{"compound": "Co2VO5", "space_group": "C2/m", "method": "r²SCAN+U", "crystallographic density Dx [g/cm³]": 4.14, "formation energy with respect to competing phases [meV/atom]": 82}
{"compound": "Ti-Mn compound Ti5Mn4", "space_group": "I4/mmm", "method": "r2SCAN meta-GGA", "crystallographic density Dx [g/cm³]": 6.00, "formation energy with respect to competing phases [meV/atom]": 9, "cohesive energy per atom [eV atom⁻¹]": 4.14, "total DOS at the Fermi energy [per eV per atom]": 0.80}
{"compound": "Ba2CaGe2 (barium calcium germanide)", "space_group": "Pnma", "method": "r2SCAN meta-GGA", "crystallographic density Dx [g/cm³]": 4.58, "cohesive energy per atom [eV atom⁻¹]": 3.47}
{"compound": "Sc2InN3 (scandium indium nitride)", "space_group": "Cmc2_1", "method": "r2SCAN meta-GGA", "crystallographic density Dx [g/cm³]": 4.67, "formation energy with respect to competing phases [meV/atom]": 184, "cohesive energy per atom [eV atom⁻¹]": 5.44}
{"compound": "C-type scandium oxide", "expt.": "density = 3860 kg/m³ (cubic)", "method": "r²SCAN+U", "crystallographic density Dx [g/cm³]": 3.85}
{"compound": "ThCr2Si2-type SrCo2Si2", "method": "r2SCAN meta-GGA", "crystallographic density Dx [g/cm³]": 5.26, "formation energy with respect to competing phases [meV/atom]": -10, "cohesive energy per atom [eV atom⁻¹]": 4.57, "total DOS at the Fermi energy [per eV per atom]": 0.32}
{"compound": "CaScSiO4F", "space_group": "P2_12_12_1", "method": "r2SCAN meta-GGA", "crystallographic density Dx [g/cm³]": 3.38, "cohesive energy per atom [eV atom⁻¹]": 6.38}
{"compound": "PtSb2S4", "space_group": "I4cm", "method": "r²SCAN+rVV10", "crystallographic density Dx [g/cm³]": 5.50, "formation energy with respect to competing phases [meV/atom]": 94, "cohesive energy per atom [eV atom⁻¹]": 3.72, "total DOS at the Fermi energy [per eV per atom]": 0.02}
{"compound": "VO (vanadium monoxide)", "space_group": "P2_12_12", "expt.": "VO (cubic, defect NaCl type, Fm-3m): density = 5.76 g/cm³", "method": "r²SCAN+U", "crystallographic density Dx [g/cm³]": 5.57, "formation energy with respect to competing phases [meV/atom]": 363}
{"compound": "YAu2InSe5 (yttrium gold indium selenide)", "space_group": "P-1", "method": "r²SCAN+rVV10", "crystallographic density Dx [g/cm³]": 6.74, "formation energy with respect to competing phases [meV/atom]": 42, "cohesive energy per atom [eV atom⁻¹]": 3.92}
{"compound": "Hf-Mo-Ru compound HfMoRu", "space_group": "P2/m", "method": "r2SCAN meta-GGA", "crystallographic density Dx [g/cm³]": 12.63, "formation energy with respect to competing phases [meV/atom]": 151, "cohesive energy per atom [eV atom⁻¹]": 6.52, "total DOS at the Fermi energy [per eV per atom]": 0.30}
{"compound": "Ti21W28C34 (titanium tungsten carbide)", "space_group": "R3", "method": "r2SCAN meta-GGA", "crystallographic density Dx [g/cm³]": 11.61, "formation energy with respect to competing phases [meV/atom]": 16, "cohesive energy per atom [eV atom⁻¹]": 7.56, "total DOS at the Fermi energy [per eV per atom]": 0.28}